Sc2InN3 (space group C2/m), +5.4% shear strain between [010] and [001]
functional: PET-OMat-S (machine-learned potential)
energy relative to the unstrained cell: 12.55 meV/atom
shear stress: 6.115 GPa

CuAu-ordered Ga0.5Al0.5N, -3% strain applied along the [001] axis
functional: GGA-PBE
energy relative to the unstrained cell: 5.049 meV/atom
uniaxial stress, positive in tension: -4.628 GPa

AlGa5N4P2 (space group Cm), biaxially strained by -1% in the (001) plane
functional: MS2
energy relative to the unstrained cell: 2.504 meV/atom
mean in-plane stress, positive in tension: -2.860 GPa

RuSTe (space group Cm), biaxially strained by -1% in the (001) plane
functional: SevenNet-l3i5 (machine-learned potential)
energy relative to the unstrained cell: 1.306 meV/atom
mean in-plane stress, positive in tension: -0.979 GPa

Al2PAs (space group P-4m2), +3% shear strain between [001] and [110]
functional: GFN1-xTB (tight binding)
energy relative to the unstrained cell: 2.567 meV/atom
shear stress: 1.277 GPa

C12LiZn (space group P6/mmm), biaxially strained by -1.6% in the (11-20) plane
functional: MACE-MPA-0 (machine-learned potential)
remark: doubtful: it relaxed to a cell whose proportions differ from the given one's by over 8%
energy relative to the unstrained cell: 6.518 meV/atom
mean in-plane stress, positive in tension: -5.528 GPa

Nb4V2C3N3 (space group P3m1), +2% biaxial strain in the (11-20) plane
functional: PET-OMat-S (machine-learned potential)
energy relative to the unstrained cell: 10.22 meV/atom
mean in-plane stress, positive in tension: 7.136 GPa

MoSe2, 2D sheet, both in-plane lattice constants changed by -1.5%
functional: GGA-PBEsol
energy relative to the unstrained cell: 7.021 meV/atom
mean in-plane stress, positive in tension: -2.263 N/m

Al6Ga2NP7 (space group Cm), shear strain of +4.5% between the [001] and [010] directions
functional: PBE+D3
remark: doubtful: it includes the strain energy of another functional's geometry
energy relative to the unstrained cell: 4.970 meV/atom

Cu2KNbSe4 (space group Ama2), biaxially strained by -0.8% in the (001) plane
functional: MACE-MPA-0 (machine-learned potential)
energy relative to the unstrained cell: 0.328 meV/atom
mean in-plane stress, positive in tension: -0.243 GPa

ordered Hf0.5Zr0.5S2 (space group P-3m1), biaxially strained by +1.5% in the (0001) plane
functional: r2SCAN+rVV10
energy relative to the unstrained cell: 5.147 meV/atom
mean in-plane stress, positive in tension: 2.476 GPa

PbSiN2 (space group P3m1), +1% biaxial strain in the (0001) plane, other dimensions held
functional: MACE-MPA-0+D3(BJ) (machine-learned potential)
energy relative to the unstrained cell: 2.541 meV/atom
mean in-plane stress, positive in tension: 2.508 GPa

Bi3SbTe6 (space group R3m), biaxially strained by -1.6% in the (0001) plane
functional: GFN1-xTB (tight binding)
energy relative to the unstrained cell: 2.866 meV/atom
mean in-plane stress, positive in tension: -0.952 GPa

ordered Ge0.9Si0.1 (space group R3m), shear strain of +2.25% between the [1-100] and [0001] directions
functional: GGA-PBEsol
energy relative to the unstrained cell: 1.566 meV/atom
shear stress: 0.919 GPa

Al2B2GaN5 (space group Cm), -2% strain applied along the [001] axis
functional: SevenNet-l3i5 (machine-learned potential)
energy relative to the unstrained cell: 3.055 meV/atom
uniaxial stress, positive in tension: -5.420 GPa

HgMg5SSe3Te2 (space group Cm), biaxially strained by +2.4% in the (100) plane
functional: PET-MAD-S 1.6 (machine-learned potential)
energy relative to the unstrained cell: 5.939 meV/atom
mean in-plane stress, positive in tension: 1.378 GPa